{"formula": "orthorhombic C2H6Se2", "sg": "P2_12_12_1", "xc": "r²SCAN+rVV10", "remark": "doubtful", "effective mass of electrons [m_0]": 1.24}
{"formula": "trigonal Sn3SSe2Te3", "sg": "P3m1", "xc": "HSEsol", "theoretical VBM–CBM gap [eV]": 0.0}
{"formula": "Ru7Co", "sg": "P-6m2", "xc": "MACE-MPA-0 (machine-learned potential)", "bulk modulus B_0 [GPa]": 322}
{"formula": "orthorhombic SrAuGe2", "sg": "Cmcm", "case": "(001)-plane biaxial strain: +2%, cell clamped out of plane", "xc": "r2SCAN meta-GGA", "average nearest-neighbor distance ⟨d_NN⟩ [Å]": 2.801, "shortest bond length from Ge to its first coordination sphere [Å]": 2.563, "longest Ge bond length in the first coordination shell [Å]": 2.728}